DFT results

Task: estimate the DFT-LDA result for trigonal Ti$_2$ZrSe$_5$Te [No. 156].
Answer: density of states within about 0.2 eV of the Fermi energy 0.278 states/eV per atom

Q: What does HSE12s give for Ba2TaO4 [I4/mmm] (-0.8% uniaxial strain along [001])?
A: The calculated bandgap is 0.00 eV.

Q: What does rMS-RPBEl give for Sr4Rh3P [Pmm2]?
A: The average volume per atom is 28.0 Å³/atom.

Q: What does r²SCAN give for Ag7In [Fmmm]?
A: The Debye temperature Θ$_D$ from the average sound velocity is 207.5 K.